First-principles data

| crystal | theory | remark | result |
|---|---|---|---|
| NH3 on S's site in free-standing monolayer 2H-WS2 | r2SCAN+rVV10 | the same atoms are lower as another defect; not checked against measurements | formation energy when neutral (from N2 gas, H2 gas and α-S) 2.05 eV |
| Cl substituting for Se in an isolated 2H-WSe$_2$ monolayer biaxially compressed by 2% | rev-vdW-DF2 | a lower bound, as the guest's own compounds aren't counted; not checked against measurements | formation energy when neutral (W-rich, with Cl from Cl2 gas) 0.25 eV; formation energy when neutral (Se-rich, with Cl from Cl2 gas) 0.97 eV |